Computed values

Task: estimate the B3LYP-D4/C-PCM with 12 explicit outer waters result for [Ru(NH2OH)(H2O)5]³⁺ dissolved in water (octahedral, doublet, ligand bound by 1 amine N, protonated at O on N; ligand, in any protonation state: hydroxylamine).
Answer: mean coordination bond length ⟨Ru–N(amine)⟩ 2.086 angstrom, mean Ru–O(water) bond distance 2.061 angstrom, hydrogen-bond number N_HB (donor: solute, acceptor: outer waters) 12 and number of hydrogen bonds accepted from outer-sphere water molecules 3